DFT results

PBEsol predicts that AuInTe2 [P1] (+1.6% biaxial strain in the (001) plane) has a volume of 30.2 Å³ per atom.